Simulation summary

Q: What does SevenNet-l3i5 (machine-learned potential) give for gallium orthophosphate(1 0 0) surface (I-4, tetragonal) (7.4 Å film)?
A: The surface energy is 0.9 J/m2.

Task: estimate the RPBE result for the (11-20) facet of Ag-Ru compound AgRu (P-6m2, hexagonal) (4.0 Å film) (remark: doubtful: it includes the strain energy of another functional's geometry).
Answer: surface energy 1.3 J/m2